First-principles data

HSE06 ΔSCF on r2SCAN geometries gives gallium-site scandium neighboring gallium-site lithium (Sc_Ga–Li_Ga) in gallium(III) nitride (charge -2, atom: N with 2 Ga at 1.87 Å, 1 Sc at 1.98 Å and 1 Li at 2.04 Å, 2.0 Å from the defect) (remark: such values missed their lab check) a N 1s core-electron binding energy shift (ΔCEBE) relative to the pristine lattice of -2.22 eV.
r2SCAN gives O solute diffusion in the bcc Mo lattice (remark: this method missed its lab check; the path in the bulk is nearly flat, and its top is unsure) an activation energy for diffusion (including any defect formation energy) of 0.02 eV.
HSE06 (relaxed in HSE06) gives V_O in a-Sn-Zn-O (Sn:Zn = 1:1) (mean of the values at the individual sites) (remark: a learned potential made the glass; probably too shallow; leaves out levels buried in the valence band, so may be too shallow; some of its traps are shallow in r2SCAN, and may ionise in a larger cell) a filled Kohn-Sham defect level relative to the conduction band minimum, charge 0 of -1.38 eV.
r2SCAN-D4/SMD//B3LYP-D4 with 12 explicit outer waters predicts that the electrochemical reduction of [Sn(C₂O₄)(OH)₃(H₂O)]⁻(aq) to [Sn(C₂O₄)(OH)(H₂O)]⁻(aq) + 2 H₂O by 2 e⁻ and 2 H⁺ (ligand, in any protonation state: oxalate) (remark: the method's mean absolute error on like measurements is 0.30 V) has a standard redox potential (vs. SHE) of 0.05 V.